Computed values

Co2IrSi2 (cobalt iridium silicide) (P3m1, trigonal)
functional: BEEF-vdW
electronic density of states near the Fermi level (within about 0.2 eV): 0.859 states/eV per atom
spin polarization P close to the Fermi level: -18.90 %
maximum site-projected spin moment: 1.340 μ_B

In3Ag2Co2Sb3 (indium silver cobalt antimonide) (P3m1, trigonal), -3.6% uniaxial strain along [1-100]
functional: rev-vdW-DF2
electronic density of states near the Fermi level (within about 0.2 eV): 0.599 states/eV per atom
uniaxial stress σ (positive in tension): -2.037 GPa